When zinc cyanamide (ZnCN2) (space group R-3m) is calculated with WC, the ΔEf is -0.02 eV/atom.
When Ga3AgFe2 (space group P4/mmm) is calculated with MACE-MPA-0 (machine-learned potential) (remark: doubtful: it relaxed to a cell whose proportions differ from the given one's by over 8%), the ΔEf is -0.02 eV/atom.
We ran RPA@r2SCAN on Ni3VZr2 (space group R-3m) and found that its ΔEf is -0.31 eV/atom.
We ran r2SCAN on NiCoCr6Nb2Zr2 (space group P2/m) and found that its ΔEf is 0.12 eV/atom.
We ran MACE-MPA-0 (machine-learned potential) on AsSb3S3Te3 (space group Pm) (remark: doubtful: it includes the strain energy of another functional's geometry) and found that its ΔEf is -0.11 eV/atom.
In experiments on PtO (P42/mmc), the formation enthalpy is -71.2 kJ/mol, or -0.369 eV/atom (298 K). When platinum(II) oxide (PtO) (space group P42/m) is calculated with LDA (remark: doubtful: it includes the strain energy of another functional's geometry), the ΔEf is -0.41 eV/atom.
We ran HSE06 on Co4CuIn5 (space group P4/mmm) (remark: doubtful: it includes the strain energy of another functional's geometry) and found that its ΔEf is 0.12 eV/atom.
We ran HSE06 on GdCuO2 (space group R-3m) and found that its ΔEf is -2.47 eV/atom.
When Zr3Pb4O10 (space group I4/mmm) is calculated with MACE-MPA-0 (machine-learned potential), the ΔEf is -2.37 eV/atom.
When SrSi6 (space group P4/mmm) is calculated with HSE06 (remark: doubtful: it includes the strain energy of another functional's geometry), the ΔEf is 0.33 eV/atom.
We ran AM05 on MoPt5 (space group P-62m) (remark: doubtful: it includes the strain energy of another functional's geometry) and found that its ΔEf is -0.18 eV/atom.
When C3F3BrN2S3 (space group P21/m) is calculated with r2SCAN+D3(BJ)+SOC, the ΔEf is -0.38 eV/atom.
We ran r2SCAN on Pb3GeTeSSe2 (space group C2/m) and found that its ΔEf is -0.46 eV/atom.
When Bi2NdO4Cl (space group P4/mmm) is calculated with BEEF-vdW, the ΔEf is -2.06 eV/atom.
We ran optB88-vdW on Cu4Pd4La3 (space group Immm) (remark: doubtful: it includes the strain energy of another functional's geometry) and found that its ΔEf is -0.55 eV/atom.
We ran PBEsol on Li2Ge4O9 (space group Pca21) and found that its ΔEf is -1.83 eV/atom.